Computed values

compound	symmetry	system	method	remark	result
GeO4Si	No. 20	(110) surface plane, 5.1 Å thick	GGA-PBE	-	surface formation energy 0.56 J/m2
Ge3Si3N8	R3	neutral Ge-on-Si antisite, 28-atom cell, from the pure elements	GGA-PBEsol	-	ΔEf 2.32 eV
MnPtSb	No. 131	Cu_Mn defect, 25% Cu-doped	GGA-PBEsol	-	unit-cell parameter a 4.222 angstrom; cell parameter along the c axis 6.593 angstrom; doped-site bond distance d_avg, averaged over the 10 nearest neighbours 2.930 angstrom; change in cell volume per atom -1.252 %
BiSbTe3	No. 71	As_Te defect (next to 4 Bi and 2 Sb), 8.33% As-doped	GGA-PBE	-	unit-cell parameter a 4.428 angstrom; lattice constant b 6.338 angstrom; cell parameter along the c axis 23.38 angstrom; doped-site bond distance d_avg, averaged over the 6 nearest neighbours 3.099 angstrom; change in cell volume per atom -1.092 %
cubic perovskite potassium trifluoromagnesate	-	V_F (q = 0) defect, 40-atom host supercell	AM05	doubtful: a missing or small moment may come from starting with too little spin, or none	total spin moment ms of the cell 0.000 μ_B; largest on-site spin moment 0.000 μ_B
Heusler AlRu2Ti	-	-	GGA-PBEsol	-	DOS within ~0.2 eV of EF 0.879 states/eV per atom; average Fermi velocity 3.371 10⁵ m/s
BInPSb	No. 156	-	GGA-PBEsol	-	lowest ω_opt(Γ) (< 0 if imaginary) 54.79 cm⁻¹
PtAu	P4/mmm	-	PW91	-	average volume per atom 16.8 Å3/atom